Computed values

splitting of a free HCNH molecule into neutral HNC and H fragments, parent molecule: iminomethyl radical by B2GP-PLYP-D3(BJ)//ωB97X-D3(BJ) (remark: not checked against measurements) => energy required to break the bond at T = 0 K 1.36 eV
gaseous Ag(NEtMe) by PBE0-D3(BJ) => permanent electric dipole moment 2.58 D, ε_HOMO -5.12 eV, calculated H-L gap 2.81 eV, vibrational zero-point energy 284.8 kJ/mol, S°_298 358 J/(mol K), wavenumber of the strongest IR-active mode in the harmonic approximation 2907 cm^-1
(111) platinum dialuminide surface in Fm-3m, #225, outer planes as cut: Al/Pt/Al/Al at depths of 0.0/0.9/1.7/3.4 Å by r2SCAN+rVV10//rev-vdW-DF2 (remark: not checked against measurements) => E_vac − EF 4.25 eV
surface scission of the Al–N(CH3)3 bond, Al(N(CH3)3)* → Al* + N(CH3)3*, on IrAl(110) with mixed Al/Ir termination by harmonic transition-state theory on rev-vdW-DF2 (remark: this method missed its lab check on barriers) => lg(k_fwd/s⁻¹) at 200 °C 1.6, lg(k_fwd/s⁻¹) at 300 °C 3.7, lg(k_fwd/s⁻¹) at 400 °C 5.1, 300 °C reverse rate constant per site at unit coverages, log10(k/s⁻¹) 8.1
a free-standing (110) film of 4 cation layers cut from rutile (P42/mnm) TiO2, at -2% biaxial strain, bare by one-shot HSE06 on r2SCAN+rVV10 orbitals and geometries (remark: not checked against measurements; one-shot gaps come out too wide in this compound; the k-mesh can miss a band edge) => Eea averaged over the two sides 4.43 eV, calculated electronic band gap (counting any surface states) 4.15 eV
isolated neutral F–Cr atom pair, lowest electronic state found by scalar-relativistic r2SCAN => ΔE from the lowest to the next-lowest electronic configuration found at R = 0.125 Å 0.68 eV, ΔE from the lowest to the next-lowest electronic configuration found at R = 0.15 Å 0.45 eV, ΔE from the lowest to the next-lowest electronic configuration found at R = 0.2 Å 0.37 eV, ΔE from the lowest to the next-lowest electronic configuration found at R = 0.25 Å 0.65 eV, ΔE from the lowest to the next-lowest electronic configuration found at R = 0.35 Å 0.75 eV, ΔE from the lowest to the next-lowest electronic configuration found at R = 0.4 Å 0.37 eV
iridium in Fm-3m, #225, unsupported 3.11-nm-thick nanosheet with (111) faces, made, 14 atomic layers, with 7.8 O atoms/nm² adsorbed in an ordered layer on the top face, 300 K, current along [1-21] by RPBE on rescaled r2SCAN geometries (remark: not checked against measurements) => width-normalised Sharvin conductance GSh/W 59.3 G₀/nm, ballistic conductance per unit cross-sectional area 1.46 ×10¹⁵ S/m², conductance per unit cross section relative to bulk in the ballistic limit 0.740, (σ/τ)/(σ/τ)_bulk at equal constant τ 0.574, ballistic conductance relative to the clean film along the same crystal direction 0.881
bare Ru(0001), surface Ru atom (bonded to 9 Ru, and to Co of the adsorbate; level with the adsorbate-free surface's top heavy atom; one of 3 alike) beside the adsorbed product of the step Co(C5H5)(CO)* → Co(C5H5)* + CO* (earlier: CoCp(CO)2 dissociates at its bond to CO), coverage 0.99 per nm² by r2SCAN+rVV10 (remark: not fully relaxed in its magnetic state; may be in another magnetic state; the product may have lower forms) => length of the shortest ruthenium–ruthenium bond 2.56 Å, largest bonded Ru–Ru distance 2.90 Å, d(Ru–Co_ads) 2.39 Å
reaction SiIN(CH3)2* → N(CH3)2* + SiI* on Si/Ti-terminated C54-TiSi2(131) (axes a < b < c) by harmonic transition-state theory on optB88-vdW//rev-vdW-DF2 (remark: the same calculation in rev-vdW-DF2 missed its lab check on barriers; a bond is so stretched that an adsorbate may be little more than its pieces; the barrier may be far too high, as the path may not begin at the reactant's lowest pose) => lg(k_fwd/s⁻¹) at 200 °C -3.8, lg(k_fwd/s⁻¹) at 300 °C -0.7, lg(k_fwd/s⁻¹) at 400 °C 1.6
an isolated pair of neutral B and Kr atoms, lowest electronic state found, head-on collision, by centre-of-mass energy by scalar-relativistic r2SCAN (remark: not checked against measurements) => turning-point distance for a collision energy of 1000 eV 0.3645 Å, turning-point distance for a collision energy of 3000 eV 0.2177 Å
molybdenum disilicide in I4/mmm, #139, unsupported 1.78-nm-thick nanosheet with (101) faces, made, 18 atomic layers, both faces Si-terminated and cut 0.99 Å above the next Mo layer by PBEsol on rescaled r2SCAN geometries (remark: this method missed its lab check on elements' work functions) => Φ 5.04 eV
ZrBr4(ads) on clean Cu(111), coverage 1.14 per nm², intact by vdW-DF2 => shortest bond from adsorbate Zr to surface Cu 2.70 Å
hydroxyl-terminated α-Al2O3(0001) at a bridging OH coverage of 15.3 nm⁻², Hf atom (in ClHf; bonded to Cl, and to 3 O of the surface) of the adsorbed product of the step O-H* + (O)2HfCl2* → (O)3HfCl* + HCl (earlier: HfCl4 binds at O-H and loses Cl as HCl, then the grafted group loses Cl as HCl to another O-H), coverage 0.73 per nm² by HSE06 ΔSCF on r2SCAN+rVV10 geometries (remark: its lab check passed, but had no case like this; its calibration, in a metal, may not carry over; the product may have lower forms; less sure for a transition metal in a compound) => Hf 4f7/2 BE (vs. E_vac of the adsorbate-free surface, one-point calibration to experiment) 20.16 eV
cubic indium oxide, aluminum dopant on an indium site complexed with a carbon dopant on an oxygen site (Al_In–C_O), charge +2, C1 symmetry, local vibrational mode: the 3rd highest of 7 by r2SCAN (remark: its lab check passed, but had no case like this; the structure may be metastable in r2SCAN) => ¹²C→¹³C isotope shift of the harmonic frequency for the defect's C atom -6.7 cm^-1
TaCl3 adsorbed on N-terminated ε-TaN(10-11) by rev-vdW-DF2 (remark: this method missed its lab check on binding energies) => Gibbs adsorption energy within the harmonic approximation at 200 °C and 10 Pa -4.31 eV, Gibbs adsorption energy within the harmonic approximation at 300 °C and 10 Pa -4.03 eV, Gibbs adsorption energy within the harmonic approximation at 400 °C and 10 Pa -3.76 eV
inward diffusion of O at the Ni-terminated δ-Ni2Si(100) surface, axes b < a < c, the most weakly bound atom of an adsorbed layer of 5.7 O atoms/nm² (3 per cell), with the others left on the surface, from its most stable site up to 2.15 Å deep to that 2.15 to 4.3 Å deep by rev-vdW-DF2 + harmonic transition-state theory (remark: not checked against measurements; a whole plane shifted sideways, so it may depend on the slab's size) => common logarithm of the first-order rate constant (s⁻¹) at 200 °C -10.1, common logarithm of the first-order rate constant (s⁻¹) at 300 °C -6.1, common logarithm of the first-order rate constant (s⁻¹) at 400 °C -3.2